[hybrid DFT (HSE06)] missing O atom with H added, near the boundary of amorphous Al2O3 on amorphous InGaZn4O7, 0.4 Å into the amorphous Al2O3 from interface 2 (remark: one site in one model; a nearby site is lower; a lower state of another sort isn't counted; includes a wider rearrangement of the stack; an unsure charge correction; a lower structure may be missing; the passivant doesn't stay bonded at the defect; binding against interstitial H probably comes from the glass's unlike sites, not an attraction; not checked against measurements): binding energy (positive if bound) relative to interstitial H 4.5 Å into the amorphous Al2O3 (Fermi level at mid-gap of amorphous InGaZn4O7) = 0.70 eV